With r2SCAN, we obtain for nitrogen substituting for oxygen next to sulfur substituting for oxygen in β-gallium oxide (ground-state structure at each charge state q) (remark: its two charges lie on unlike sites or axes; not checked against measurements) a transition level (+3/+1) above Ev of 0.35 eV, a ∂(ε(+3/+1) − E_VBM)/∂P of -5 meV/GPa and a pressure dependence of the (+3/+1) level depth below EC, d(EC − ET)/dP of 50 meV/GPa.
Calculations on the band of the antisymmetric N-H stretch of hydrogen-bonded NH2 bonded to Si (one mode per cell) at the reacting site after the step N-H* + HfCl4 → N-HfCl3* + HCl on β-Si3N4(10-10) with 4.5 NH2 and 4.5 NH per nm² (1.3 nm² cell) with PBEsol (remark: the product may have lower forms) yield a mean bond length ⟨r⟩ of the stretching bonds of 1.028 Å.
With r2SCAN, we obtain for an In atom (bonded to 6 O; to 7 O without the defect; 3.50 Å from the defect) at an O vacancy with one H 2.1 Å away (charge -1; as H on metal; the missing O was bonded to 3 In; the metals nearest to the vacant site are In at 1.7 Å, In at 1.8 Å, In at 2.2 Å, In at 3.6 Å and In at 3.9 Å) in amorphous InZnO_x (In/Zn = 5/1) (remark: not checked against measurements; a learned potential made the glass; the structure isn't a minimum in HSE06; metals trap two of the electrons, and in HSE06 such forms are almost never as stable as charge +1; without the cell's charged background, about 0.2 eV higher per unit of positive charge; with the core hole its sign may differ) an initial-state indium 1s core-electron binding energy minus its mean value in the film without defects of -0.14 eV and an initial-state In 1s core-level binding energy shift relative to the same atom in the defect-free structure of -0.09 eV.
With DD-PBE0 on HSE06 geometries, we obtain for scandium substituting for gallium next to a gallium vacancy in GaN (gallium nitride) (charge -2, spin 1/2, about C1 symmetry, nucleus: N with 4 Ga at 1.95 to 1.96 Å, 2.97 Å from the atom with the most spin, the higher in isotropic coupling's size of 2 such) a ¹⁴N isotropic hyperfine coupling constant of 4.58 MHz, a nitrogen-14 anisotropic hyperfine parameter (A∥ − a)/2 of 2.10 MHz, a quadrupolar coupling constant CQ for nitrogen-14 of 0.05 MHz and a local spin population from Voronoi analysis of 0.037 electrons.
Calculations on a surface Hf atom (bonded to 5 O and F, and to N of the adsorbate; 3.4 Å below the adsorbate-free surface's top heavy atom) beside intact adsorbed trisilylamine on a-HfO2 with F coverage of 6.7 nm⁻² (0.84 nm⁻² coverage) with r²SCAN+rVV10 (remark: one small patch, and a learned potential made the glass; the surface is metastable, as it has a lower form) yield a shortest Hf-O bond distance of 1.98 Å, a maximum bond distance r_max(Hf–O) of 2.44 Å, an internuclear distance of the hafnium-fluorine bond of 2.07 Å and an interatomic distance of the Hf-N bond (substrate to adsorbate) of 2.54 Å.
With ωB97X-D3(BJ), we obtain for the gas-phase abstraction Ru(cod)(CO)3 + O → Ru(cyclo[CH2CH2CHCHCH2CHCHCH])(CO)3 + OH (cod: 1,5-cyclooctadiene) a ΔS_rxn at 298 K and 1 bar of 31.6 J/(mol K) and a zero-point energy difference (products minus reactants) of -14.3 kJ/mol.
With PBEsol, we obtain for Cu diffusion along the (20-21)[1-210] symmetric tilt grain boundary in hcp Ru (remark: the same calculation in r2SCAN missed its lab check) a segregation energy, E_seg, with respect to the most stable bulk site in Ru (negative for attraction) of -0.55 eV.
Calculations on the reaction Si-Si + HBr → Si-Br + H-Si of one molecule with one Si-Si bond in hydrogenated amorphous silicon, with 10% H (modelled as H12Si108) (mean over 3 typical bonds) with PBE0-D3(BJ) on r²SCAN+rVV10 geometries (remark: the same calculation in r2SCAN+rVV10 missed its lab check on reaction energies; a learned potential made the glass; some cells of the glass have a lower form; many such bonds gave no path; at some sites the attacked bond doesn't fully break) yield a reaction energy ΔE referenced to the isolated molecule and the bare glass, negative if favorable of 1.28 eV.
Calculations on an ordered monolayer of the phosphonic acid C12H24F3O3P (R-PO(OH)2 → RPO3H* + H*, R = 12,12,12-trifluorododecyl, H* on a surface anion) on adsorbate-free rutile-type TiO2(110) (molecular coverage 3.92 nm⁻², 3 per periodic cell) with BEEF-vdW on rev-vdW-DF2 geometries (remark: this kind of calculation missed its lab check; sensitive to the slab's thickness; such changes were mostly too negative; not every molecule is bonded to the surface; protons moved, so the layer isn't quite the equation's product) yield a work function shift relative to the uncoated surface, from the vacuum potential step in the absence of band bending of -0.16 eV.
With r2SCAN, we obtain for AlAs (aluminum arsenide) (F-43m, no. 216) (under uniaxial tension along [210], all other stress components relaxed) a lateral strain normal to both the tensile axis and [001] at 1% elongation of -0.1 %, a lateral strain normal to both the tensile axis and [001] at 2.5% elongation of -0.3 %, a lateral strain normal to both the tensile axis and [001] at 5% elongation of -0.6 %, a lateral strain normal to both the tensile axis and [001] at 7.5% elongation of -0.8 %, a lateral strain normal to both the tensile axis and [001] at 10% elongation of -0.8 % and a lateral strain normal to both the tensile axis and [001] at 12.5% elongation of -0.7 %.
Calculations on the band of the rock of GeH3 bonded to Si (mixed with the rock of GeH3 bonded to Ge; motion of the slab's own bonds; 2 modes per cell) at the reacting site after the step Ge2H6(g) → GeH3* + GeH3* (at the two atoms of one dimer (bare Si and bare Ge)) on otherwise H-covered Si(001)-2×1 (2.4 nm² cell) with r²SCAN+rVV10 (remark: the product may have lower forms) yield an ω_harm (intensity-weighted mean) of 473 cm-1 and an ω_harm (D in place of H) of 393 cm-1.
With HSE06 on r²SCAN geometries, we obtain for a Zn atom (bonded to 4 O; 2.48 Å from the defect) at an O vacancy holding two H (charge +2; as one H on metal and a hydroxyl; the missing O was bonded to 4 In; nearest metals In at 2.1 Å, In at 2.3 Å, In at 2.3 Å, In at 2.6 Å and Ga at 3.5 Å) in a-In–Ga–Zn–O with cation ratio In:Ga:Zn = 3:1:2 (remark: such values missed their lab check; a learned potential made the glass) a nuclear quadrupole coupling constant C_Q of ⁶⁷Zn of -22.0 MHz.
With r²SCAN+rVV10, we obtain for the reaction Si-N + HBr → Si-Br + H-N of one molecule with one Si-N bond in amorphous SiOCN with 11% H (modelled as Si40O40N18C10H14) (at one 1.69 Å bond picked for a low transition state, with the attacked Si bonded to 2 O and 2 N, and the leaving N to 1 H and 2 Si at angles of 117° and 135° to the bond) (remark: this method missed its lab check on reaction energies; the glass is a bond-switching model; the attacked bond doesn't fully break) a ΔrG at 25 °C and gas partial pressures of 1 bar each of 0.18 eV, a ΔrG at 400 °C and gas partial pressures of 1 bar each of 0.77 eV and a ΔrG at 900 °C and gas partial pressures of 1 bar each of 1.53 eV.
Calculations on an O atom (bonded to 2 In and 2 Zn at 2.04 to 2.16 Å) in a-In–Ga–Zn–O with cation ratio In:Ga:Zn = 2:1:3 (pristine, quenched model 5) with LAK on r²SCAN geometries (remark: such values missed their lab check; a learned potential made the glass) yield a C_Q(¹⁷O) of 3.27 MHz.
Calculations on an O atom (bonded to 4 Zn; 2.60 Å from the defect) at an O vacancy holding two H (charge 0; as two H on metals; the missing O was bonded to 2 In and 2 Zn; nearest metals Zn at 2.1 Å, In at 2.3 Å, In at 2.5 Å, In at 3.0 Å and Zn at 3.3 Å) in amorphous In-Zn oxide (In:Zn = 2:1) with LAK on r²SCAN geometries (remark: such values missed their lab check; a learned potential made the glass; includes a lasting rearrangement of the glass) yield a C_Q(¹⁷O) of 2.22 MHz.
Calculations on the reaction AlH3(N(CH3)3)* → AlH2(N(CH3)3)* + H* on Al-terminated θ-CuAl2(001) precovered with 21.9 Cu per nm² (simulation cell of 1.46 nm² in the surface plane) with r²SCAN+rVV10//rev-vdW-DF2 (remark: the same calculation in rev-vdW-DF2 missed its lab check on clean surfaces' barriers; the surface itself rearranges; the layer rearranges into a lower form than its reference; an adsorbed state may be short-lived; it may split as it lands; the layer has a lower arrangement that the search missed; counts from the reactant's rearranged layer; the layer is metastable) yield a reaction barrier measured from the adsorbed reactant of 0.02 eV.
With transition-state theory on RPBE//r²SCAN+rVV10, we obtain for the etch step (*O)3Si(OCH3) + HF(g) + HF(g) → (*O)3SiF + CH3OH(g) + HF(g) (HF replacing OCH3, with a second HF as the proton's relay) on α-cristobalite SiO2(101) at 4.9 OCH3/nm² (periodic slab with a lateral area of 1.63 nm²) (remark: r2SCAN+rVV10 missed its lab check on barriers) a log base 10 of the per-second reaction rate constant of the adsorbed species at 25 °C of -11.5, a log base 10 of the per-second reaction rate constant of the adsorbed species at 250 °C of -2.1 and a log base 10 of the per-second reaction rate constant of the adsorbed species at 600 °C of 2.9.
With RPBE//rev-vdW-DF2, we obtain for HfBr4(g) + 4/3 Si3H8(g) → HfSi2(s) + 2 SiBr2(g) + 16/3 H2(g) (remark: this method missed its lab check, putting depositions too far uphill) a ΔE_rxn (electronic) of 3.39 eV, a Gibbs free energy change at 200 °C for gaseous reactants and products each at 1 bar of 0.48 eV, a Gibbs free energy change at 300 °C for gaseous reactants and products each at 1 bar of -0.06 eV and a Gibbs free energy change at 400 °C for gaseous reactants and products each at 1 bar of -0.61 eV.
With r²SCAN-D4//ωB97X-D3(BJ), we obtain for the gas-phase dissociative ionization e⁻ + ScCl3(PMe3) → ScCl2(PMe3) + Cl⁺ + 2 e⁻ (remark: not checked against measurements) a thermodynamic threshold energy at 0 K of 18.52 eV.
With optB86b-vdW, we obtain for an antiparallel bilayer of CdI2-type ZnBr2 in AbC AcB stacking (sites lettered from the bottom, anions in capitals) (remark: not checked against measurements; sensitive to the choice of valence shells) a vertical separation between the closest atomic planes of neighboring layers of 3.249 Å.
Calculations on Au migration by the interstitial mechanism in rutile GeO2 (P42/mnm) (path: the lowest for long-range travel along one line, charge +3) with r2SCAN (remark: a rival form or path lies close; not checked against measurements) yield an energy barrier to migration with the cell volume changed hydrostatically by -1.5% of 1.003 eV, an energy barrier to migration with the cell volume changed hydrostatically by +1.5% of 0.874 eV, an Em at -2% biaxial (001) in-plane strain of 1.558 eV, an Em at +2% biaxial (001) in-plane strain of 0.167 eV, a diffusion barrier for the most favourable orientation under uniaxial [100] loading, strain -1% of 1.097 eV and a diffusion barrier for the most favourable orientation under uniaxial [100] loading, strain +1% of 0.897 eV.
With r²SCAN+rVV10 with HSE06 band edges, we obtain for platinum in an interstitial position in InSb (indium antimonide) (growth conditions chosen to minimise the dopant's formation energy, Pt chemical potential -1.27 eV referenced to the element) (remark: an unsure finite-size correction; a lower state may be missing; the defect may not keep this charge in a larger cell; not checked against measurements) a ΔEf(q = +3) with the Fermi energy at the VBM of 3.09 eV, a ΔEf(q = +2) with the Fermi energy at the VBM of 2.47 eV and a ΔEf(q = +1) with the Fermi energy at the VBM of 2.31 eV.
Calculations on an O atom (bonded to 2 Ga and 1 Zn; 3.02 Å from the defect) at an O vacancy holding one H (charge +1; as H on metal; the missing O was bonded to 4 Zn; nearest metals Zn at 2.0 Å, Zn at 2.0 Å, Zn at 2.9 Å, Zn at 2.9 Å and Zn at 3.3 Å) in a-In–Ga–Zn–O with cation ratio In:Ga:Zn = 1:3:6 with r2SCAN (remark: not checked against measurements; a learned potential made the glass; without the cell's charged background, about 0.2 eV higher per unit of positive charge; with the core hole its sign may differ) yield an initial-state oxygen 1s core-electron binding energy minus its mean value in the film without defects of -0.13 eV and an initial-state O 1s core-level binding energy shift relative to the same atom in the defect-free structure of -0.04 eV.
Calculations on niobium substituting for zirconium next to silicon substituting for zirconium in m-zirconia (charge 0, spin 1/2, about C1 symmetry, nucleus: Si with 4 O at 1.64 to 1.72 Å, part of the defect, 3.8 Å from the atom with the most spin) with r²SCAN on HSE06 geometries (remark: the isotropic part lacks core polarization) yield a ²⁹Si a_iso of -3.52 MHz and an axial component b of the ²⁹Si hyperfine tensor (A∥ = a + 2b) of -0.39 MHz.
Calculations on gaseous Mg(tBu)Cl (name: (tert-butyl)chloromagnesium) with binary-encounter-Bethe (BEB) theory on G0W0 levels//ωB97X-D3(BJ) (remark: not checked against measurements) yield a kiz (Maxwellian, Te = 2 eV) of 5.9e-16 m³/s, a kiz (Maxwellian, Te = 3 eV) of 4.5e-15 m³/s, a kiz (Maxwellian, Te = 5 eV) of 2.8e-14 m³/s and a kiz (Maxwellian, Te = 10 eV) of 1.4e-13 m³/s.
Calculations on an O atom (neighbours Zn at 1.95 Å (which has 4 O), In at 2.06 Å (5 O), In at 2.11 Å (6 O), Zn at 2.25 Å (4 O); 2.61 Å from the defect) at an O vacancy with one H 2.1 Å away (charge -1; as H on metal; the missing O was bonded to 2 In and 2 Zn; the metals nearest to the vacant site are Zn at 1.7 Å, In at 2.0 Å, Zn at 2.3 Å, In at 2.6 Å and Zn at 2.6 Å) in amorphous InZnO_x (In/Zn = 1/3) with r2SCAN (remark: not checked against measurements; a learned potential made the glass; it may ionize in a larger cell; metals trap two of the electrons, and in HSE06 such forms are almost never as stable as charge +1; without the cell's charged background, about 0.2 eV higher per unit of positive charge; with the core hole its sign may differ) yield an initial-state oxygen 1s core-electron binding energy minus its mean value in the film without defects of -0.05 eV and an initial-state O 1s core-level binding energy shift relative to the same atom in the defect-free structure of -0.37 eV.
With r2SCAN, we obtain for magnesium diffusion via vacancies in Ta2C (tantalum hemicarbide) (P-3m1, no. 164) (Ta-substitutional, in a pair with V_Ta, rich limits at Δμi = 0 or zero vacancy formation energy, whichever is reached first, without other compounds) (remark: this method missed its lab check; diffusion in real samples may be far faster) an activation energy for diffusion including vacancy formation in the tantalum-rich limit of 8.47 eV and an activation energy for diffusion including vacancy formation in the carbon-rich limit of 7.37 eV.
Calculations on a Zn atom (bonded to 4 O; 3.75 Å from the defect) at an O vacancy (charge +2; the missing O was bonded to 1 In, 1 Ga and 1 Zn; nearest metals Ga at 2.1 Å, Zn at 2.1 Å, In at 2.2 Å, Ga at 3.1 Å and Ga at 3.3 Å) in a-In–Ga–Zn–O with cation ratio In:Ga:Zn = 3:2:1 with r2SCAN (remark: such values missed their lab check; a learned potential made the glass) yield a nuclear quadrupole coupling constant C_Q of ⁶⁷Zn of -16.7 MHz and a quadrupolar asymmetry parameter ηQ of 0.29.
Calculations on a single antimony atom on the (211) face of tungsten with transition-state theory on r²SCAN+rVV10 with PBEsol's prefactor (remark: this method missed its lab check on barriers; the program warned about an electronic state; the slab's magnetism may be an artefact) yield a site-to-site jump frequency per path along the second-easiest direction at 25 °C of 1.9e-12 s⁻¹, a site-to-site jump frequency per path along the second-easiest direction at 100 °C of 1.2e-07 s⁻¹, a site-to-site jump frequency per path along the second-easiest direction at 250 °C of 0.038 s⁻¹ and a site-to-site jump frequency per path along the second-easiest direction at 400 °C of 41 s⁻¹.
Calculations on an ordered monolayer of the thiol C7H8S (R-SH → RS* + ½ H2, R = benzyl) on clean silver (111) surface (molecular coverage 4.63 nm⁻², 2 per periodic cell) with BEEF-vdW on rev-vdW-DF2 geometries (remark: this kind of calculation missed its lab check; without the metal adatoms that real thiolates bind; such changes were mostly too negative) yield a work function change upon coating of -0.48 eV.
With HSE06, we obtain for an O atom (bonded to 3 Si at 1.79 to 1.80 Å; 4.9 Å from the defect's centre; 4.7 Å into the amorphous SiO2 from the interface) at an O vacancy (charge +2; 2.0 Å into the amorphous SiO2 from the interface) in a stack of monoclinic HfO2(001) on amorphous SiO2 (remark: one small model of the interface; atoms move off their sites) a ground-state intrinsic atomic orbital charge q_IAO of O of -0.85 e.
Calculations on Hf–O bond cleavage in Hf(OH)3-OHf(OH)3 (a cluster model of HfO2) by H3PO4 in aqueous solution (microsolvated by 2 extra waters, 1 mol/L etchant, metal binds the entering ligand first) with LC-ωPBE-D3(BJ)/SMD//B3LYP-D4 (remark: this method missed its lab check; includes the metal's uptake of water; the metal may hold too few waters; forms with a further bridge, which can be much lower, were left out) yield an Int4 free energy relative to the separate reactants at 25 °C (bond whole, new non-water group on the metal) of -159.0 kJ/mol, a ΔG of TS5 (Hf–O cleavage) vs. separated reactants at 25 °C of -108.5 kJ/mol and a ΔG(separated reactants → product complex) at 25 °C of -112.9 kJ/mol.